| Crystal | System | Functional | Remark | Integrated s spin density within the atom's PAW sphere [electrons] | p contribution to the atom's net spin in its projector augmented-wave (PAW) sphere [electrons] | d spin density integrated over the atom's PAW sphere [electrons] |
|---|---|---|---|---|---|---|
| a-In–Ga–Zn–O with cation ratio In:Ga:Zn = 2:1:2 | In atom (neighbours O at 2.07, 2.09, 2.14, 2.25 and 2.29 Å; nearest metal Ga at 3.02 Å; 5.42 Å from the defect) at an O vacancy (charge +1; the missing O was bonded to 2 In, 1 Ga and 1 Zn; nearest metals Ga at 1.8 Å, Zn at 1.9 Å, In at 2.7 Å, In at 2.7 Å and Zn at 3.3 Å) | HSE06 on r²SCAN geometries | a learned potential made the glass; this form is never the stable one in HSE06 | 0.001 | 0.000 | 0.000 |